Calculated properties

1. Ba1 Cu2 Si1 [Cmcm]: r²SCAN d$_{NN}$(Cu–Si) 2.35 angstrom, d$_{NN}$(Ba–Si) 3.34 angstrom
2. Sc3Rh2Al [P4/mmm]: r²SCAN d$_{NN}$(Sc–Rh) 2.77 angstrom, d$_{NN}$(Sc–Al) 2.92 angstrom
3. Br6 Cu1 Pu1 [C2/m]: r2SCAN+U+rVV10 d$_{NN}$(Cu–Br) 2.46 angstrom, d$_{NN}$(Pu–Br) 2.68 angstrom
4. In1 Pt1 Zn2 [P6$_{3}$/mmc]: r²SCAN d$_{NN}$(Pt–Zn) 2.57 angstrom, d$_{NN}$(Pt–In) 2.61 angstrom
5. As3 O9 V1 [Cc]: r2SCAN+U d$_{NN}$(As–O) 1.64 angstrom, d$_{NN}$(V–O) 1.98 angstrom
6. Cr1 Pt3 V1 [C2/c]: r²SCAN d$_{NN}$(V–Pt) 2.67 angstrom, d$_{NN}$(Cr–Pt) 2.68 angstrom, shortest Pt–Pt distance 2.71 angstrom
7. Cs2YCuI6 [C2/m]: r2SCAN+rVV10 d$_{NN}$(Cu–I) 2.57 angstrom, d$_{NN}$(Y–I) 3.00 angstrom, d$_{NN}$(Cs–I) 3.88 angstrom
8. Sn1 Ta2 Te4 [P2$_{1}$/c]: r2SCAN+rVV10 d$_{NN}$(Ta–Te) 2.82 angstrom, d$_{NN}$(Sn–Ta) 2.90 angstrom
9. Fe8 Sc3 V1 [R3m]: r²SCAN shortest Fe–Fe distance 2.45 angstrom, d$_{NN}$(Sc–Fe) 2.86 angstrom, d$_{NN}$(V–Fe) 2.86 angstrom
10. CaMg6MnO8 [P4/mmm]: r2SCAN+U d$_{NN}$(Mg–O) 2.03 angstrom, d$_{NN}$(Ca–O) 2.17 angstrom, d$_{NN}$(Mn–O) 2.17 angstrom
11. H3 Li1 S2 [C2/m]: r2SCAN+rVV10 d$_{NN}$(H–S) 1.35 angstrom, d$_{NN}$(Li–S) 2.43 angstrom
12. Sc2Rh5Te [Pbam]: r²SCAN d$_{NN}$(Rh–Te) 2.65 angstrom, d$_{NN}$(Sc–Rh) 2.67 angstrom
13. Al2 Ca5 Sn1 [I4/mcm]: r²SCAN shortest Al–Al distance 2.57 angstrom, d$_{NN}$(Ca–Al) 3.21 angstrom, d$_{NN}$(Ca–Sn) 3.42 angstrom
14. Y5Sn2Sb2 [Cmce]: r2SCAN+rVV10 d$_{NN}$(Y–Sn) 3.09 angstrom, d$_{NN}$(Y–Sb) 3.11 angstrom
15. C$_{20}$H$_{20}$CuF$_{6}$N$_{4}$P [I$\bar{4}$]: r2SCAN+rVV10 d$_{NN}$(H–C) 1.08 angstrom, d$_{NN}$(N–C) 1.35 angstrom, d$_{NN}$(P–F) 1.62 angstrom, d$_{NN}$(N–Cu) 1.99 angstrom
16. Hf1 Mg1 Sc6 [P4/mmm]: r²SCAN d$_{NN}$(Sc–Hf) 3.19 angstrom, shortest Sc–Sc distance 3.19 angstrom, d$_{NN}$(Sc–Mg) 3.26 angstrom
17. Ce1 Cl5 Na2 [Cmcm]: r2SCAN+U d$_{NN}$(Ce–Cl) 2.69 angstrom, d$_{NN}$(Na–Cl) 2.74 angstrom
18. Al2 Cr1 Cu4 Ti1 [P4/mmm]: r²SCAN d$_{NN}$(Cu–Al) 2.57 angstrom, d$_{NN}$(Ti–Cu) 2.57 angstrom, d$_{NN}$(Cr–Cu) 2.60 angstrom
19. Sr4Sb2O [P21/m]: r2SCAN+rVV10 d$_{NN}$(Sr–O) 2.29 angstrom, d$_{NN}$(Sr–Sb) 3.23 angstrom
20. Cl6 Na1 Rb1 Th1 [P$\bar{3}$1c]: r2SCAN+rVV10 d$_{NN}$(Th–Cl) 2.69 angstrom, d$_{NN}$(Na–Cl) 2.78 angstrom, d$_{NN}$(Rb–Cl) 3.24 angstrom
21. Ge1 La6 P2 Te3 [C2/m]: r2SCAN+rVV10 d$_{NN}$(La–P) 2.99 angstrom, d$_{NN}$(La–Ge) 3.04 angstrom, d$_{NN}$(La–Te) 3.26 angstrom
22. Au1 Na3 O1 [Pm$\bar{3}$m]: r²SCAN d$_{NN}$(Na–O) 2.27 angstrom, d$_{NN}$(Na–Au) 3.21 angstrom
23. Ga2 Ir1 Rh1 [P4/mmm]: r²SCAN d$_{NN}$(Rh–Ga) 2.60 angstrom, d$_{NN}$(Ir–Ga) 2.62 angstrom
24. Sn3 Ta1 Ti6 [P2$_{1}$/m]: r²SCAN d$_{NN}$(Ti–Sn) 2.77 angstrom, d$_{NN}$(Ti–Ta) 2.78 angstrom, shortest Ti–Ti distance 2.82 angstrom
25. Sr3YCrO6 [R-3c]: r2SCAN+U d$_{NN}$(Cr–O) 2.03 angstrom, d$_{NN}$(Y–O) 2.26 angstrom, d$_{NN}$(Sr–O) 2.54 angstrom
26. Nb2 O7 Sn2 [Fd$\bar{3}$m]: r²SCAN d$_{NN}$(Nb–O) 2.00 angstrom, d$_{NN}$(Sn–O) 2.30 angstrom
27. MgTi11O20 [Pm]: r2SCAN+U d$_{NN}$(Ti–O) 1.82 angstrom, d$_{NN}$(Mg–O) 2.00 angstrom
28. eta-W$_{4}$Ni$_{2}$C: r²SCAN d$_{NN}$(W–C) 2.12 angstrom, d$_{NN}$(W–Ni) 2.43 angstrom
29. Ni2 Si1 Ti1 [P6$_{3}$/mmc]: r²SCAN d$_{NN}$(Ni–Si) 2.32 angstrom, d$_{NN}$(Ni–Ti) 2.55 angstrom
30. Gd1 Li1 S2 [R$\bar{3}$m]: r²SCAN d$_{NN}$(Li–S) 2.75 angstrom, d$_{NN}$(Gd–S) 2.76 angstrom
31. Be3(PO4)2·2H2O [C2/c]: r²SCAN d$_{NN}$(H–O) 0.97 angstrom, d$_{NN}$(P–O) 1.52 angstrom, d$_{NN}$(Be–O) 1.58 angstrom
32. Ba1 Se4 Sr1 Ti1 [P2$_{1}$/m]: r2SCAN+rVV10 d$_{NN}$(Ti–Se) 2.36 angstrom, d$_{NN}$(Sr–Se) 3.15 angstrom, d$_{NN}$(Ba–Se) 3.26 angstrom